RPBE at r²SCAN's lattice run on MgO (Fm-3m), B on Mg's site next to F on O's site, charge +2, Cs symmetry, local vibrational mode: the 2nd highest of 4 (remark: its lab check passed, but had no case like this) finished: harmonic wavenumber = 1123 cm-1